Computed values

In₂GaAlSb₄ (Pm) by PBEsol -> lowest optical phonon at the zone centre (negative if imaginary) 28.46 cm⁻¹
C49 TiSi2 (Cmcm), +2% biaxial strain in the (100) plane, other dimensions held by HSE06 -> lowest optical phonon at the zone centre (negative if imaginary) 192.0 cm⁻¹
BaMn₂NAs (I4mm) by HSE06 (remark: doubtful: it relaxed to a cell whose proportions differ from the given one's by over 8%) -> lowest optical phonon at the zone centre (negative if imaginary) 81.26 cm⁻¹
TiPtZn (P4mm) by PET-OMat-S (machine-learned potential) -> lowest optical phonon at the zone centre (negative if imaginary) 60.66 cm⁻¹
CdZn₄S₃Se₂ (R3m) by PET-OMAD-S (machine-learned potential) -> lowest optical phonon at the zone centre (negative if imaginary) 31.97 cm⁻¹, mean lattice thermal conductivity at 300 K 5.481 W/(m K), lattice thermal conductivity across the c axis at 300 K 6.345 W/(m K), lattice thermal conductivity along the c axis at 300 K 3.751 W/(m K), mean lattice thermal conductivity at 300 K with a single isotope of each element 5.665 W/(m K)
KMnSe2 (I-4m2) by PBEsol -> lowest optical phonon at the zone centre (negative if imaginary) 76.07 cm⁻¹
TaIrAl (I4mm) by PET-OMat-S (machine-learned potential) -> lowest optical phonon at the zone centre (negative if imaginary) 128.9 cm⁻¹
Mg₂Hg₄Se₅Te (P3m1) by PBEsol -> lowest optical phonon at the zone centre (negative if imaginary) 14.91 cm⁻¹